Relaxed structures from a DFT study of Co substituting for Cu at the coincidence interface of Al-terminated θ-CuAl2(001) with Ta-terminated WC-type TaN(0001)

They can include metastable forms and reference structures, such as a clean host or a free molecule. Learned potentials proposed many of the starting structures, and made any amorphous part.

A periodic cell (Al62CoCu30N45Ta60), relaxed in r2SCAN with the first 48 atoms held:
198
Lattice="6.0007 6.0007 0 -12.0015 6.0007 0 -0.9272 -0.064 23.9931" pbc="T T T"
Cu -1.676 2.666 0.045
Cu 0.016 4.354 0.049
Al -8.408 5.082 0.227
Al -3.831 6.52 0.214
Al -1 6.489 0.239
Al 1.745 6.916 0.224
Al -7.107 9.763 0.186
Al -3.812 3.678 0.258
Al -6.543 7.135 0.324
Al -4.467 9.224 0.326
Al 0.644 2.031 0.43
Al 2.367 4.183 0.426
Al 4.484 6.301 0.42
Al -0.233 8.9 1.346
N -9.531 5.256 20.32
N -7.523 7.259 20.347
N -5.535 9.249 20.348
N -1.137 2.862 20.418
N -3.934 3.651 20.368
N -6.737 4.447 20.389
N 0.883 4.844 20.41
N -1.928 5.659 20.368
N -12.331 6.046 20.366
N -4.745 6.469 20.356
N 2.879 6.842 20.411
N 0.071 7.654 20.395
N -10.321 8.055 20.365
N -2.721 8.462 20.39
N -8.333 10.058 20.376
Ta -4.314 2.047 21.843
Ta -5.137 4.861 21.806
Ta -7.973 5.676 21.791
Ta -0.339 6.023 21.839
Ta -10.721 6.429 21.774
Ta -3.154 6.846 21.805
Ta -8.712 8.436 21.81
Ta -3.969 9.682 21.793
Ta -6.727 10.421 21.815
Ta -1.525 1.22 21.89
Ta 0.488 3.234 21.888
Ta -2.366 4.076 21.852
Ta 2.478 5.23 21.939
Ta -5.948 7.657 21.87
Ta -1.124 8.832 21.93
Cu -6.841 4.748 23.86
Cu -3.059 8.53 23.858
Cu -11.805 5.641 23.961
Cu -9.945 7.494 23.956
Cu -8.205 8.449 1.945
Cu -5.762 10.874 1.934
Cu -2.842 2.017 1.962
Cu 0.623 5.513 2.016
Cu -5.329 5.326 2.062
Cu -2.576 8.083 2.101
Al -1.334 3.995 2.452
Al -9.665 6.359 2.532
Al -0.555 1.204 2.984
Al 1.489 3.236 3.048
Al -4.558 3.209 3.346
Al -7.701 4.404 3.271
Al -3.249 6.043 3.318
Al -6.423 7.277 3.267
Al -4.474 9.218 3.295
Al -7.695 10.395 3.263
Al 2.482 6.213 3.408
Al -0.485 7.283 3.433
Cu -2.441 2.315 4.316
Cu -8.545 8.137 4.273
Cu -5.465 11.319 4.253
Cu 0.431 5.197 4.419
Cu -5.515 5.271 4.434
Cu -2.508 8.236 4.509
Al -6.527 9.275 5.356
Al -3.399 4.331 5.462
Al 2.533 4.259 5.549
Al 4.458 6.278 5.535
Al -10.539 7.282 5.472
Al -6.477 3.22 5.599
Al -0.405 3.199 5.63
Al -7.596 6.082 5.628
Al -4.579 7.37 5.58
Al 1.417 7.297 5.668
Al -1.547 6.202 5.753
Al -3.522 10.203 5.758
Cu -2.502 2.366 6.709
Cu -8.444 8.182 6.678
Cu -5.547 11.326 6.665
Cu -5.346 5.257 6.787
Cu 0.542 5.215 6.885
Cu -2.422 8.247 7.003
Cu -5.408 8.936 7.469
Al -7.652 10.287 7.838
Al 1.509 3.111 7.874
Al -7.322 4.291 8.048
Al -9.491 6.195 7.968
Al 2.501 6.235 8.004
Al -0.57 1.192 8.089
Al -5.032 2.764 8.073
Al -3.042 4.645 8.111
Al -6.685 6.924 8.274
Al -0.919 6.602 8.407
Al -4.004 7.109 8.466
Cu -0.719 3.854 8.563
Cu -3.534 9.664 8.861
Cu -2.667 2.312 9.008
Cu -5.548 11.034 8.999
Co -5.234 5.015 9.148
Cu -8.596 8.287 9.099
Al 1.661 2.053 10.804
Al -1.193 2.877 10.849
Al -3.969 3.64 10.77
Al 3.673 4.062 10.782
Al -6.824 4.436 10.803
Al 0.778 4.831 10.771
Al -9.588 5.259 10.825
Al -1.953 5.654 10.81
Al 2.77 6.868 10.83
Al -0.002 7.646 10.819
Al -5.486 9.246 10.781
Al -0.377 0.14 10.904
Al -4.779 6.482 10.909
Al -7.499 7.187 10.89
Al -2.74 8.418 10.86
Ta -1.547 1.251 13.125
Ta -4.356 2.049 13.104
Ta 0.468 3.244 13.099
Ta -2.344 4.059 13.102
Ta -5.138 4.84 13.143
Ta 2.462 5.245 13.093
Ta -7.933 5.644 13.099
Ta -0.335 6.041 13.127
Ta -10.721 6.449 13.114
Ta -3.128 6.844 13.131
Ta -5.937 7.663 13.11
Ta -8.732 8.455 13.138
Ta -1.136 8.839 13.113
Ta -3.932 9.649 13.143
Ta -6.73 10.446 13.11
N -1.144 2.859 14.582
N -3.946 3.655 14.584
N -6.744 4.454 14.585
N 0.864 4.851 14.578
N -9.541 5.26 14.584
N -1.938 5.657 14.591
N -12.344 6.06 14.579
N -4.744 6.456 14.587
N 2.852 6.855 14.582
N -7.538 7.257 14.581
N 0.055 7.654 14.589
N -10.343 8.065 14.584
N -2.737 8.455 14.591
N -5.543 9.264 14.588
N -8.347 10.066 14.581
Ta -1.538 1.254 16.029
Ta -4.336 2.049 16.029
Ta 0.463 3.254 16.027
Ta -2.335 4.05 16.027
Ta -5.135 4.85 16.026
Ta 2.464 5.254 16.028
Ta -7.935 5.653 16.018
Ta -0.334 6.05 16.032
Ta -10.739 6.457 16.018
Ta -3.134 6.851 16.029
Ta -5.935 7.654 16.021
Ta -8.736 8.456 16.022
Ta -1.134 8.85 16.031
Ta -3.935 9.653 16.022
Ta -6.738 10.458 16.02
N -1.137 2.854 17.49
N -3.935 3.65 17.484
N -6.736 4.45 17.479
N 0.866 4.853 17.492
N -9.536 5.256 17.465
N -1.933 5.652 17.485
N -12.343 6.059 17.475
N -4.737 6.455 17.477
N 2.864 6.854 17.492
N -7.535 7.256 17.469
N 0.066 7.653 17.489
N -10.341 8.062 17.475
N -2.731 8.454 17.481
N -5.538 9.256 17.47
N -8.341 10.061 17.478
Ta -4.331 2.047 18.946
Ta -2.33 4.05 18.941
Ta -5.132 4.849 18.93
Ta -7.929 5.649 18.914
Ta -0.327 6.051 18.946
Ta -10.734 6.455 18.912
Ta -3.129 6.852 18.93
Ta -5.931 7.652 18.923
Ta -8.732 8.455 18.923
Ta -3.928 9.651 18.916
Ta -6.733 10.454 18.924
Ta -1.532 1.253 18.953
Ta 0.468 3.252 18.953
Ta 2.469 5.252 18.956
Ta -1.129 8.85 18.952

A periodic cell (Al62CoCu30N45Ta60), relaxed in r2SCAN with the first 48 atoms held:
198
Lattice="6.0007 6.0007 0 -12.0015 6.0007 0 -0.9272 -0.064 23.9931" pbc="T T T"
Cu -1.676 2.666 0.045
Cu 0.016 4.354 0.049
Al -8.408 5.082 0.227
Al -3.831 6.52 0.214
Al -1 6.489 0.239
Al 1.745 6.916 0.224
Al -7.107 9.763 0.186
Al -3.812 3.678 0.258
Al -6.543 7.135 0.324
Al -4.467 9.224 0.326
Al 0.644 2.031 0.43
Al 2.367 4.183 0.426
Al 4.484 6.301 0.42
Al -0.233 8.9 1.346
N -9.531 5.256 20.32
N -7.523 7.259 20.347
N -5.535 9.249 20.348
N -1.137 2.862 20.418
N -3.934 3.651 20.368
N -6.737 4.447 20.389
N 0.883 4.844 20.41
N -1.928 5.659 20.368
N -12.331 6.046 20.366
N -4.745 6.469 20.356
N 2.879 6.842 20.411
N 0.071 7.654 20.395
N -10.321 8.055 20.365
N -2.721 8.462 20.39
N -8.333 10.058 20.376
Ta -4.314 2.047 21.843
Ta -5.137 4.861 21.806
Ta -7.973 5.676 21.791
Ta -0.339 6.023 21.839
Ta -10.721 6.429 21.774
Ta -3.154 6.846 21.805
Ta -8.712 8.436 21.81
Ta -3.969 9.682 21.793
Ta -6.727 10.421 21.815
Ta -1.525 1.22 21.89
Ta 0.488 3.234 21.888
Ta -2.366 4.076 21.852
Ta 2.478 5.23 21.939
Ta -5.948 7.657 21.87
Ta -1.124 8.832 21.93
Cu -6.841 4.748 23.86
Cu -3.059 8.53 23.858
Cu -11.805 5.641 23.961
Cu -9.945 7.494 23.956
Cu -5.782 10.899 1.934
Cu -2.853 2.036 1.963
Cu 0.614 5.528 2.013
Cu -8.233 8.472 1.957
Cu -5.346 5.355 2.057
Cu -2.591 8.117 2.103
Al -1.34 4.012 2.431
Al -9.687 6.379 2.53
Al -0.564 1.231 2.989
Al 1.462 3.269 3.053
Al -4.576 3.234 3.348
Al -7.709 4.443 3.271
Al -3.277 6.081 3.317
Al -6.436 7.314 3.268
Al -4.489 9.256 3.292
Al -7.697 10.414 3.28
Al 2.475 6.233 3.405
Al -0.504 7.297 3.426
Cu -2.441 2.366 4.308
Cu -8.564 8.182 4.288
Cu -5.487 11.337 4.26
Cu 0.411 5.226 4.425
Cu -5.538 5.304 4.431
Cu -2.516 8.282 4.506
Al -6.56 9.303 5.405
Al -3.431 4.38 5.456
Al 4.45 6.32 5.532
Al -10.583 7.31 5.455
Al -6.478 3.261 5.597
Al 2.5 4.317 5.569
Al -7.615 6.155 5.632
Al 1.414 7.327 5.63
Al -4.594 7.412 5.555
Al -0.396 3.25 5.694
Al -1.559 6.25 5.749
Al -3.531 10.289 5.744
Cu -2.519 2.408 6.699
Cu -8.571 8.239 6.673
Cu -5.566 11.386 6.68
Cu -5.373 5.352 6.808
Cu 0.526 5.3 6.915
Cu -2.463 8.32 6.982
Cu -5.239 9.015 7.42
Al 2.612 6.24 7.923
Al -7.58 10.169 7.948
Al -5.038 2.712 7.999
Al -7.378 4.389 7.965
Al -3.01 4.672 8.046
Al -0.553 1.264 8.085
Al 1.603 3.329 8.066
Al -9.527 6.358 8.087
Al -6.748 7.158 8.178
Al -1.003 6.672 8.403
Al -3.977 7.166 8.489
Cu -0.721 3.894 8.575
Cu -3.483 9.721 8.923
Cu -2.704 2.353 9.002
Cu -5.502 11.086 9.002
Cu -5.254 5.013 9.149
Co -8.6 8.32 9.146
Al -10.324 8.025 10.749
Al -8.341 10.042 10.749
Al -1.167 2.847 10.84
Al -3.933 3.607 10.81
Al -6.896 4.415 10.822
Al 0.791 4.806 10.768
Al -9.596 5.286 10.844
Al -1.923 5.632 10.813
Al 2.796 6.849 10.817
Al -7.505 7.19 10.845
Al -0.001 7.64 10.815
Al -5.524 9.262 10.764
Al -0.381 0.123 10.919
Al -4.768 6.515 10.939
Al -2.74 8.383 10.868
Ta -1.545 1.247 13.128
Ta -4.35 2.038 13.108
Ta 0.479 3.234 13.091
Ta -2.331 4.047 13.106
Ta -5.135 4.835 13.137
Ta 2.467 5.235 13.084
Ta -7.931 5.638 13.099
Ta -0.328 6.034 13.123
Ta -10.721 6.439 13.119
Ta -3.126 6.833 13.137
Ta -5.936 7.659 13.108
Ta -8.731 8.446 13.138
Ta -1.132 8.835 13.118
Ta -3.929 9.638 13.139
Ta -6.728 10.44 13.112
N -1.139 2.853 14.583
N -3.942 3.648 14.583
N -6.741 4.448 14.587
N 0.869 4.844 14.573
N -9.537 5.253 14.583
N -1.931 5.651 14.593
N -12.343 6.056 14.581
N -4.742 6.45 14.589
N 2.855 6.848 14.582
N -7.539 7.254 14.579
N 0.058 7.647 14.591
N -10.337 8.059 14.582
N -2.733 8.448 14.592
N -5.542 9.258 14.587
N -8.345 10.056 14.578
Ta -1.536 1.249 16.03
Ta -4.334 2.045 16.029
Ta 0.466 3.249 16.025
Ta -2.332 4.045 16.028
Ta -5.132 4.845 16.026
Ta 2.466 5.249 16.026
Ta -7.933 5.648 16.018
Ta -0.33 6.045 16.032
Ta -10.736 6.452 16.019
Ta -3.131 6.845 16.03
Ta -5.933 7.649 16.021
Ta -8.734 8.451 16.021
Ta -1.131 8.845 16.032
Ta -3.932 9.648 16.022
Ta -6.736 10.453 16.02
N -1.135 2.852 17.49
N -3.933 3.647 17.484
N -6.734 4.447 17.479
N 0.868 4.85 17.491
N -9.535 5.253 17.465
N -1.931 5.649 17.485
N -12.341 6.056 17.475
N -4.735 6.452 17.477
N 2.866 6.85 17.491
N -7.534 7.253 17.469
N 0.067 7.649 17.49
N -10.339 8.058 17.474
N -2.729 8.451 17.481
N -5.536 9.253 17.47
N -8.339 10.058 17.477
Ta -4.33 2.045 18.946
Ta -2.329 4.048 18.941
Ta -5.131 4.847 18.93
Ta -7.928 5.648 18.914
Ta -0.326 6.049 18.946
Ta -10.733 6.453 18.912
Ta -3.128 6.85 18.93
Ta -5.93 7.651 18.923
Ta -8.731 8.453 18.923
Ta -3.927 9.649 18.916
Ta -6.733 10.452 18.924
Ta -1.531 1.252 18.953
Ta 0.469 3.251 18.952
Ta 2.47 5.25 18.955
Ta -1.128 8.849 18.952

A periodic cell (Al62CoCu30N45Ta60), relaxed in r2SCAN with the first 48 atoms held:
198
Lattice="6.0007 6.0007 0 -12.0015 6.0007 0 -0.9272 -0.064 23.9931" pbc="T T T"
Cu -1.676 2.666 0.045
Cu 0.016 4.354 0.049
Al -8.408 5.082 0.227
Al -3.831 6.52 0.214
Al -1 6.489 0.239
Al 1.745 6.916 0.224
Al -7.107 9.763 0.186
Al -3.812 3.678 0.258
Al -6.543 7.135 0.324
Al -4.467 9.224 0.326
Al 0.644 2.031 0.43
Al 2.367 4.183 0.426
Al 4.484 6.301 0.42
Al -0.233 8.9 1.346
N -9.531 5.256 20.32
N -7.523 7.259 20.347
N -5.535 9.249 20.348
N -1.137 2.862 20.418
N -3.934 3.651 20.368
N -6.737 4.447 20.389
N 0.883 4.844 20.41
N -1.928 5.659 20.368
N -12.331 6.046 20.366
N -4.745 6.469 20.356
N 2.879 6.842 20.411
N 0.071 7.654 20.395
N -10.321 8.055 20.365
N -2.721 8.462 20.39
N -8.333 10.058 20.376
Ta -4.314 2.047 21.843
Ta -5.137 4.861 21.806
Ta -7.973 5.676 21.791
Ta -0.339 6.023 21.839
Ta -10.721 6.429 21.774
Ta -3.154 6.846 21.805
Ta -8.712 8.436 21.81
Ta -3.969 9.682 21.793
Ta -6.727 10.421 21.815
Ta -1.525 1.22 21.89
Ta 0.488 3.234 21.888
Ta -2.366 4.076 21.852
Ta 2.478 5.23 21.939
Ta -5.948 7.657 21.87
Ta -1.124 8.832 21.93
Cu -6.841 4.748 23.86
Cu -3.059 8.53 23.858
Cu -11.805 5.641 23.961
Cu -9.945 7.494 23.956
Cu -8.212 8.436 1.937
Cu -2.851 2.025 1.965
Cu 0.59 5.528 2.003
Cu -5.757 10.882 1.952
Cu -5.332 5.33 2.056
Cu -2.624 8.098 2.123
Al -1.36 4.002 2.468
Al -9.677 6.334 2.545
Al -0.576 1.2 3
Al 1.453 3.222 3.001
Al 4.276 4.391 3.232
Al -4.598 3.195 3.346
Al -7.728 4.349 3.253
Al -6.461 7.262 3.275
Al -3.296 6.031 3.35
Al 2.454 6.201 3.381
Al -0.551 7.268 3.434
Al -4.51 9.217 3.356
Cu -8.614 8.101 4.248
Cu -2.503 2.3 4.328
Cu -5.514 11.299 4.294
Cu 0.382 5.165 4.392
Cu -5.583 5.252 4.422
Cu -2.579 8.202 4.558
Al -6.603 9.263 5.327
Al 2.466 4.192 5.475
Al -3.51 4.289 5.5
Al 4.384 6.247 5.52
Al -10.593 7.243 5.498
Al -6.541 3.185 5.594
Al -0.468 3.167 5.612
Al -7.716 6.009 5.595
Al 1.374 7.247 5.633
Al -4.672 7.332 5.635
Al -1.592 6.135 5.76
Al -3.621 10.093 5.986
Cu -2.559 2.314 6.718
Cu -8.479 8.142 6.658
Cu -5.657 11.313 6.718
Cu -5.509 5.201 6.787
Cu 0.521 5.158 6.844
Cu -2.422 8.128 7.05
Cu -5.73 8.949 7.537
Al 1.439 3.012 7.83
Al 4.092 4.38 7.752
Al -4.963 2.858 7.88
Al -2.966 4.852 8.025
Al -0.695 1.2 8.144
Al -7.495 4.177 8.132
Al -9.615 6.133 8.053
Al 2.272 6.339 8.149
Al -6.834 6.858 8.174
Al -0.76 6.635 8.401
Al -4.161 7.307 8.502
Cu -0.712 3.905 8.602
Co -3.717 9.724 8.819
Cu -2.734 2.471 9.018
Cu -5.852 10.961 9.046
Cu -5.258 5.028 9.127
Cu -8.614 8.296 9.073
Al -5.427 9.194 10.735
Al -8.265 10.091 10.745
Al -3.949 3.65 10.84
Al 0.815 4.865 10.756
Al -9.591 5.228 10.779
Al -1.898 5.673 10.791
Al 2.797 6.91 10.834
Al 0.015 7.657 10.833
Al -10.315 8.071 10.802
Al -2.732 8.49 10.754
Al -0.365 0.218 10.927
Al -1.173 2.898 10.852
Al -6.816 4.45 10.874
Al -4.729 6.477 10.948
Al -7.495 7.198 10.876
Ta -1.54 1.268 13.133
Ta -4.345 2.054 13.116
Ta 0.486 3.25 13.097
Ta -2.327 4.07 13.111
Ta 2.483 5.253 13.082
Ta -7.924 5.653 13.096
Ta -0.319 6.046 13.124
Ta -10.706 6.453 13.105
Ta -3.111 6.86 13.118
Ta -5.922 7.669 13.102
Ta -8.713 8.463 13.133
Ta -1.131 8.85 13.113
Ta -3.918 9.652 13.139
Ta -6.708 10.456 13.099
Ta -5.123 4.85 13.154
N -1.132 2.869 14.585
N -3.933 3.658 14.591
N -6.737 4.459 14.588
N 0.878 4.856 14.574
N -9.531 5.267 14.58
N -1.928 5.667 14.591
N -12.331 6.066 14.573
N -4.729 6.468 14.587
N 2.861 6.86 14.584
N -7.528 7.264 14.578
N 0.062 7.66 14.591
N -10.329 8.071 14.579
N -2.726 8.46 14.59
N -5.533 9.269 14.582
N -8.33 10.072 14.574
Ta -1.529 1.258 16.03
Ta -4.329 2.054 16.032
Ta 0.473 3.259 16.025
Ta -2.327 4.056 16.03
Ta -5.127 4.855 16.029
Ta 2.473 5.258 16.025
Ta -7.927 5.658 16.017
Ta -0.325 6.054 16.031
Ta -10.73 6.462 16.015
Ta -3.126 6.856 16.027
Ta -5.927 7.659 16.019
Ta -8.727 8.461 16.018
Ta -1.126 8.855 16.031
Ta -3.927 9.659 16.018
Ta -6.729 10.463 16.015
N -1.13 2.858 17.49
N -3.929 3.654 17.486
N -6.731 4.454 17.479
N 0.873 4.856 17.491
N -9.531 5.259 17.463
N -1.927 5.656 17.485
N -12.336 6.062 17.473
N -4.731 6.459 17.477
N 2.87 6.856 17.492
N -7.53 7.26 17.468
N 0.071 7.656 17.49
N -10.334 8.065 17.473
N -2.726 8.457 17.48
N -5.532 9.26 17.468
N -8.334 10.064 17.476
Ta -4.328 2.049 18.947
Ta -2.327 4.052 18.942
Ta -5.129 4.851 18.93
Ta -7.926 5.651 18.913
Ta -0.324 6.053 18.946
Ta -10.731 6.457 18.911
Ta -3.126 6.854 18.93
Ta -5.928 7.654 18.922
Ta -8.729 8.457 18.921
Ta -3.925 9.653 18.915
Ta -6.73 10.455 18.922
Ta -1.529 1.255 18.953
Ta 0.471 3.254 18.952
Ta 2.473 5.253 18.955
Ta -1.126 8.852 18.952

A periodic cell (Al62CoCu30N45Ta60), relaxed in r2SCAN with the first 48 atoms held:
198
Lattice="6.0007 6.0007 0 -12.0015 6.0007 0 -0.9272 -0.064 23.9931" pbc="T T T"
Cu -1.676 2.666 0.045
Cu 0.016 4.354 0.049
Al -8.408 5.082 0.227
Al -3.831 6.52 0.214
Al -1 6.489 0.239
Al 1.745 6.916 0.224
Al -7.107 9.763 0.186
Al -3.812 3.678 0.258
Al -6.543 7.135 0.324
Al -4.467 9.224 0.326
Al 0.644 2.031 0.43
Al 2.367 4.183 0.426
Al 4.484 6.301 0.42
Al -0.233 8.9 1.346
N -9.531 5.256 20.32
N -7.523 7.259 20.347
N -5.535 9.249 20.348
N -1.137 2.862 20.418
N -3.934 3.651 20.368
N -6.737 4.447 20.389
N 0.883 4.844 20.41
N -1.928 5.659 20.368
N -12.331 6.046 20.366
N -4.745 6.469 20.356
N 2.879 6.842 20.411
N 0.071 7.654 20.395
N -10.321 8.055 20.365
N -2.721 8.462 20.39
N -8.333 10.058 20.376
Ta -4.314 2.047 21.843
Ta -5.137 4.861 21.806
Ta -7.973 5.676 21.791
Ta -0.339 6.023 21.839
Ta -10.721 6.429 21.774
Ta -3.154 6.846 21.805
Ta -8.712 8.436 21.81
Ta -3.969 9.682 21.793
Ta -6.727 10.421 21.815
Ta -1.525 1.22 21.89
Ta 0.488 3.234 21.888
Ta -2.366 4.076 21.852
Ta 2.478 5.23 21.939
Ta -5.948 7.657 21.87
Ta -1.124 8.832 21.93
Cu -6.841 4.748 23.86
Cu -3.059 8.53 23.858
Cu -11.805 5.641 23.961
Cu -9.945 7.494 23.956
Cu -8.226 8.472 1.946
Cu -5.78 10.9 1.935
Cu -2.855 2.04 1.959
Cu 0.613 5.525 2.012
Cu -5.346 5.354 2.059
Cu -2.581 8.105 2.104
Al -1.333 4.007 2.444
Al -9.675 6.373 2.525
Al -0.565 1.222 2.975
Al 1.468 3.26 3.066
Al -4.576 3.237 3.346
Al -7.696 4.433 3.263
Al -3.273 6.08 3.323
Al -6.426 7.316 3.268
Al -4.477 9.259 3.285
Al -7.692 10.402 3.285
Al 2.485 6.223 3.386
Al -0.492 7.305 3.431
Cu -2.454 2.351 4.3
Cu -8.555 8.165 4.269
Cu -5.486 11.336 4.265
Cu 0.432 5.242 4.424
Cu -5.539 5.303 4.435
Cu -2.508 8.281 4.506
Al -3.417 4.376 5.449
Al -10.575 7.324 5.436
Al -6.549 9.291 5.404
Al 4.453 6.326 5.521
Al -6.454 3.242 5.611
Al -0.42 3.257 5.597
Al 2.519 4.317 5.576
Al -7.616 6.127 5.631
Al 1.429 7.31 5.629
Al -4.587 7.406 5.564
Al -1.551 6.238 5.744
Al -3.559 10.266 5.732
Cu -2.495 2.409 6.679
Cu -8.537 8.224 6.663
Cu -5.588 11.408 6.687
Cu -5.348 5.313 6.805
Cu 0.533 5.273 6.921
Cu -2.465 8.311 6.971
Cu -5.263 9.005 7.438
Al 1.454 3.111 7.865
Al -7.621 10.248 7.876
Al -7.345 4.331 7.984
Al -9.502 6.214 7.956
Al 2.575 6.292 7.987
Al -5 2.644 8.074
Al -3.01 4.59 8.084
Al -0.729 1.22 8.246
Al -6.712 7.091 8.153
Al -1.016 6.647 8.407
Al -3.954 7.134 8.478
Cu -0.713 3.91 8.615
Cu -3.478 9.701 8.926
Co -2.769 2.351 8.994
Cu -5.52 11.052 9.006
Cu -8.642 8.288 9.103
Cu -5.263 5.021 9.153
Al 1.621 2.044 10.795
Al -1.244 2.823 10.808
Al -3.91 3.567 10.787
Al 3.666 4.067 10.771
Al -6.897 4.397 10.82
Al 0.759 4.807 10.781
Al -9.596 5.294 10.838
Al -1.926 5.622 10.824
Al 2.798 6.88 10.794
Al -0.006 7.629 10.828
Al -5.481 9.263 10.785
Al -0.376 0.117 10.928
Al -4.745 6.51 10.935
Al -7.478 7.181 10.858
Al -2.736 8.378 10.874
Ta -1.545 1.24 13.134
Ta -4.354 2.037 13.117
Ta 0.467 3.233 13.094
Ta -2.335 4.048 13.116
Ta -5.132 4.83 13.124
Ta 2.462 5.238 13.081
Ta -7.929 5.64 13.097
Ta -0.332 6.034 13.133
Ta -10.721 6.44 13.123
Ta -3.123 6.831 13.139
Ta -5.934 7.655 13.107
Ta -8.734 8.449 13.128
Ta -1.132 8.832 13.12
Ta -3.926 9.64 13.143
Ta -6.732 10.439 13.115
N -1.142 2.852 14.585
N -3.944 3.648 14.585
N -6.741 4.448 14.583
N 0.866 4.843 14.575
N -9.536 5.253 14.585
N -1.933 5.651 14.598
N -12.34 6.051 14.584
N -4.742 6.449 14.586
N 2.853 6.845 14.582
N -7.537 7.253 14.578
N 0.054 7.647 14.596
N -10.341 8.059 14.583
N -2.734 8.448 14.594
N -5.541 9.258 14.587
N -8.347 10.057 14.578
Ta -1.536 1.248 16.031
Ta -4.335 2.044 16.031
Ta 0.465 3.248 16.027
Ta -2.334 4.045 16.03
Ta -5.133 4.845 16.025
Ta 2.465 5.248 16.027
Ta -7.933 5.649 16.017
Ta -0.331 6.044 16.035
Ta -10.736 6.452 16.02
Ta -3.132 6.845 16.032
Ta -5.933 7.648 16.02
Ta -8.735 8.451 16.02
Ta -1.132 8.845 16.033
Ta -3.933 9.648 16.023
Ta -6.737 10.452 16.021
N -1.135 2.851 17.491
N -3.935 3.647 17.485
N -6.734 4.447 17.479
N 0.867 4.849 17.492
N -9.535 5.252 17.465
N -1.932 5.649 17.487
N -12.341 6.055 17.476
N -4.736 6.451 17.477
N 2.865 6.849 17.492
N -7.535 7.253 17.468
N 0.067 7.65 17.492
N -10.339 8.058 17.475
N -2.73 8.451 17.482
N -5.537 9.252 17.47
N -8.34 10.057 17.478
Ta -4.331 2.045 18.947
Ta -2.33 4.048 18.942
Ta -5.131 4.847 18.93
Ta -7.928 5.648 18.914
Ta -0.326 6.049 18.947
Ta -10.734 6.453 18.912
Ta -3.128 6.85 18.931
Ta -5.93 7.651 18.923
Ta -8.731 8.453 18.922
Ta -3.928 9.649 18.916
Ta -6.733 10.452 18.924
Ta -1.532 1.251 18.954
Ta 0.468 3.25 18.953
Ta 2.47 5.25 18.956
Ta -1.128 8.849 18.953
